Computed values

formula; system; method; remark; 0 K bond dissociation energy [eV]
gas-phase dissociation Fe(acac) → Fe + acac; acac: acetylacetonato; ωB97M-V//ωB97X-D3(BJ); "not checked against measurements; a ground state's spin is unsure"; 3.22
gas-phase dissociation tBuSH → (CH3)2CSH + CH3; parent molecule: tert-butanethiol; PBE0-D3(BJ)//ωB97X-D3(BJ); not checked against measurements; 3.32
gas-phase dissociation GeF4(PMe3) → GeF4 + PMe3; -; ωB97M-V//ωB97X-D3(BJ); not checked against measurements; 0.84
bond scission in a free Y(NH2)3 molecule to form Y(NH2)2 and NH2; -; B2GP-PLYP-D3(BJ)//ωB97X-D3(BJ); not checked against measurements; 4.13
gas-phase dissociation BMe(NMe2) → BMe + NMe2; -; B2GP-PLYP-D3(BJ)//ωB97X-D3(BJ); not checked against measurements; 4.22
the gas-phase dissociation Hf(SH)2 → Hf(SH) + SH; -; B2GP-PLYP-D3(BJ)//ωB97X-D3(BJ); "not checked against measurements; spin-contaminated"; 4.17
gas-phase dissociation TaCl3(OEt) → TaCl2(OEt) + Cl; -; PBE0-D3(BJ)//ωB97X-D3(BJ); not checked against measurements; 4.36
gas-phase bond fission of SnOI2 yielding SnOI + I; -; r2SCAN-D4//ωB97X-D3(BJ); not checked against measurements; 1.83
bond scission in a free Mo(CO)2(NO) molecule to form Mo(CO)2 and NO; -; PBE0-D3(BJ)//ωB97X-D3(BJ); "not checked against measurements; a ground state's spin is unsure"; 2.83
the gas-phase dissociation Al(OAc)2 → Al(OAc) + OAc; -; CCSD(T)//ωB97X-D3(BJ); not checked against measurements; 3.92
bond scission in a free C2F5I molecule to form CF2I and CF3; parent molecule: pentafluoroiodoethane; PBE0-D3(BJ)//ωB97X-D3(BJ); not checked against measurements; 3.62
dissociation of gaseous PN into P and N atoms; parent molecule: phosphorus mononitride; PBE0-D3(BJ)//ωB97X-D3(BJ); not checked against measurements; 5.90
gas-phase bond fission of CFCl2Br yielding CFCl2 + Br; -; B2GP-PLYP-D3(BJ)//ωB97X-D3(BJ); not checked against measurements; 2.44
the gas-phase dissociation VCl3(NCO) → VCl2(NCO) + Cl; -; r2SCAN-D4//ωB97X-D3(BJ); not checked against measurements; 3.51
the gas-phase dissociation TaOI2 → TaI2 + O; -; ωB97M-V//ωB97X-D3(BJ); "not checked against measurements; a ground state's spin is unsure"; 8.10
gas-phase bond fission of CrO2 yielding CrO + O; -; CCSD(T)//ωB97X-D3(BJ); "not checked against measurements; some of this molecule's thresholds have a large triples correction"; 5.58
gas-phase bond fission of IrF(CO)2 yielding Ir(CO)2 + F; -; ωB97M-V//ωB97X-D3(BJ); not checked against measurements; 4.54
gas-phase dissociation RhCp(CO)(CNMe) → Rh(CO)(CNMe) + Cp; CNMe: methyl isocyanide; B2GP-PLYP-D3(BJ)//ωB97X-D3(BJ); not checked against measurements; 3.83
the gas-phase dissociation Rh(PH3) → Rh + PH3; -; ωB97M-V//ωB97X-D3(BJ); "not checked against measurements; a ground state's spin is unsure; an atom's spin-orbit lowering may be too small"; 1.90
gas-phase dissociation W(vinyl)F5 → WF5 + C2H3; -; r2SCAN-D4//ωB97X-D3(BJ); not checked against measurements; 2.55
gas-phase dissociation Zn(nBu) → Zn + nBu; -; B2GP-PLYP-D3(BJ)//ωB97X-D3(BJ); not checked against measurements; 0.46
gas-phase dissociation LaH(NHMe)2 → La(NHMe)2 + H; -; ωB97M-V//ωB97X-D3(BJ); not checked against measurements; 3.02
the gas-phase dissociation CF4 → CF3 + F; -; PBE0-D3(BJ)//ωB97X-D3(BJ); not checked against measurements; 5.40
gas-phase dissociation RhCp(CO)(py) → Rh(CO)(py) + Cp; py: pyridine; r2SCAN-D4//ωB97X-D3(BJ); not checked against measurements; 3.07
gas-phase bond fission of FeI(CO) yielding Fe(CO) + I; -; CCSD(T)//ωB97X-D3(BJ); "not checked against measurements; a ground state's spin is unsure"; 3.71
the gas-phase dissociation GeH2(SiH3) → GeH2 + SiH3; -; PBE0-D3(BJ)//ωB97X-D3(BJ); not checked against measurements; 2.15
the gas-phase dissociation MoMeCl → MoMe + Cl; -; PBE0-D3(BJ)//ωB97X-D3(BJ); not checked against measurements; 4.00
the gas-phase dissociation SiH3(NEtMe) → SiH2(NEtMe) + H; -; B2GP-PLYP-D3(BJ)//ωB97X-D3(BJ); not checked against measurements; 3.69
gas-phase bond fission of InCl2I yielding InClI + Cl; -; PBE0-D3(BJ)//ωB97X-D3(BJ); not checked against measurements; 3.56
the gas-phase dissociation InF(NH2) → In(NH2) + F; -; PBE0-D3(BJ)//ωB97X-D3(BJ); not checked against measurements; 3.11
the gas-phase dissociation CoCl2(NH3) → CoCl2 + NH3; -; ωB97M-V//ωB97X-D3(BJ); not checked against measurements; 1.07
gas-phase dissociation InMe2(dmae) → InMe(dmae) + CH3; dmae: 2-dimethylaminoethoxo; PBE0-D3(BJ)//ωB97X-D3(BJ); not checked against measurements; 2.66